Computed values

According to MACE-MPA-0 (machine-learned potential), ordered CsI₀.₅Br₀.₅ (P4/mmm, No. 123) has an enthalpy of mixing ΔH_mix from the Pm3̄m end members CsBr and CsI of 14.85 meV per atom.